{"formula": "a-InGaZnO4 with OH coverage of 6.9 nm⁻²", "case": "F atom (in F6Mo; bonded to Mo; one of 3 alike) of reacted MoF6 (turned into F6MoO (with O from the slab, on In and Zn)), adsorption density 0.86 nm⁻²", "xc": "HSE06 ΔSCF on r2SCAN+rVV10 geometries", "remark": "its lab check passed, but had no case like this; one small patch, and a learned potential made the glass; the surface is metastable, as it has a lower form; other products may be lower; less sure, as electrons probably drifted into a level that the hole pulls down", "binding energy Eb of the fluorine 1s level with respect to the vacuum level of the surface without adsorbates (calibrated to one measured line) [eV]": 689.99}
{"formula": "isolated Mn adatom on H-passivated Si(111) with one H per top-layer Si atom", "xc": "rev-vdW-DF2", "remark": "the same calculation in r2SCAN+rVV10 missed its lab check on barriers; the adatom is metastable, as it's lower once it enters or rearranges the surface", "adatom migration barrier for hopping in the most favorable direction [eV]": 0.265}
{"formula": "WO2Cl* → WOCl* + O* on the Si-terminated tetragonal WSi2(112) surface", "xc": "rev-vdW-DF2", "remark": "this method missed its lab check; the saddle has no imaginary mode on a rigid slab", "forward activation barrier from the adsorbed reactant [eV]": 1.12}
{"formula": "bixbyite O3Y2", "case": "substitutional Sn impurity at the Y site (Sn_Y), charge +1, on the Y site with 6 O at 2.28 Å, atom: Y with 6 O at 2.24 to 2.38 Å, 3.5 Å from the defect", "xc": "HSE06 ΔSCF on r2SCAN geometries", "remark": "such values missed their lab check, which had only other elements", "yttrium 3d core-electron binding energy minus its value at the same site in the defect-free lattice [eV]": 0.39, "Y 3d XPS chemical shift vs. the mean of all yttrium sites in the defect-free crystal [eV]": 0.36}
{"formula": "α-cristobalite SiO2(101) with 4.9 single silanols per nm²", "case": "reaction O-Hf(OEt)3* → O-Hf(OH)(OEt)2* + CH2=CH2 (alkene elimination; following O-H* + Hf(OEt)4 → O-Hf(OEt)3* + EtOH; the grafted Hf is bonded to one O and one OH of the surface), 1.63 nm² cell", "xc": "ωB97M-V//r2SCAN+rVV10", "remark": "not checked against measurements", "ΔE‡ (from an intermediate) [eV]": 2.49, "backward barrier from the adsorbed products [eV]": 1.47}
{"formula": "the reaction CH3CH2OH* + F* → CH3CH2O* + HF* on Rh(111)", "xc": "rev-vdW-DF2", "TS O···H distance (bond cleavage) [Å]": 2.09, "H–F distance in the transition state, forming bond [Å]": 0.95, "absolute value of the transition-state imaginary frequency, frozen slab [1/cm]": 166, "net Bader charge of the adsorbate at the transition state [e]": -0.47, "zero-point energy correction to the forward activation energy [eV]": -0.06}
{"formula": "clean NiSi(010) (Pnma setting, b the shortest axis)", "case": "C atom (in CH3; bonded to 3 H, and to Si of the surface) of reacted AlHMe2 (split into CH4Al (on Ni and Si) and CH3 (on Si)), adsorption density 0.89 nm⁻²", "xc": "r2SCAN ΔSCF on r2SCAN+rVV10 geometries", "remark": "not checked against measurements; the thin slab distorts; the surface is metastable, as it has a lower form; other products may be lower", "core-level C 1s binding-energy shift (relative to C bonded to 3 H and Al in gaseous AlHMe2, after adding the adsorbate-free surface's work function) [eV]": -1.45, "initial-state part of the C 1s shift (relative to C bonded to 3 H and Al in gaseous AlHMe2, after adding the adsorbate-free surface's work function) [eV]": 1.03, "final-state (screening) part of the C 1s shift (relative to C bonded to 3 H and Al in gaseous AlHMe2, after adding the adsorbate-free surface's work function) [eV]": -2.48}
{"formula": "Nb on Hf's site beside a vacancy of S in free-standing monolayer 1T-HfS2", "xc": "HSE06", "remark": "a further charge may be stable", "highest thermodynamically stable charge state [e]": 2, "lowest accessible stable charge state q [e]": 0.00}